Compound  System  Theory  Remark  d_min(Si–O) [Å]  Longest Si-O bond distance [Å]  Interatomic distance of the Si-O bond (adsorbate to substrate) [Å]  Vertical offset Δz from the highest non-H atom of the pre-adsorption surface [Å]
OH-terminated α-cristobalite SiO₂(101) bearing 4.9 single Si–OH groups per square nanometer  Si atom (in C4H11O3Si; bonded to 3 O, and to O of the surface) of the adsorbed product of the step O-Si(OEt)3* + H2O → O-Si(OH)(OEt)2* + EtOH (earlier: Si(OEt)4 binds at O-H and loses OEt as EtOH), at a coverage of 0.61/nm²  r2SCAN+rVV10  the product may have lower forms  1.61  1.64  1.62  1.1